First-principles data

Li2CdSb, (110) film, about 7 Å thick, with Zn for the outermost Cd by DFT (PBEsol) -> mean distance to the closest neighbouring atom 2.820 Å, thickness d from the bottommost to the topmost atom 4.821 Å, distance from a substituent to the closest unsubstituted atom of the slab 2.723 Å
V2MoMn (space group No. 123), Re-on-Mn substitution, 1 out of 8 by DFT (r2SCAN) -> ΔE_sub -0.9 eV
Zr2PdAl (space group No. 123) by DFT (PBEsol) -> calculated energy gap 0.0 eV
TiAl3-type VPd3, Ta-on-vanadium substitution, 1 out of 8 by PBEsol+DMFT -> largest long-lived d-shell local moment in the paramagnetic state 1.246 Bohr magnetons, maximum instantaneous local moment of a d shell 2.276 Bohr magnetons